polar Pca2_1 Hf0.5Zr0.5O2(001) slab between the Ti faces of two TiN(111) electrodes shorted together, 8 cation planes thick, ordered alloy, rock-salt TiN strained to fit the film, abrupt single-domain model, polarization counted from cubic fluorite, with 1/2 O removed and 1/2 F added for each outermost cation at its top interface, polarized away from the top interface, at the interface that the polarization points toward by r²SCAN+rVV10 (remark: not checked against measurements; the film became distorted at an interface; the film reconstructed here) → areal density of Zr(film)–Ti(electrode) contacts 12.6 per nm², d_min(Zr_film–Ti_electrode) 2.86 Å, mean contact distance between the film's zirconium and the electrode's titanium atoms 3.31 Å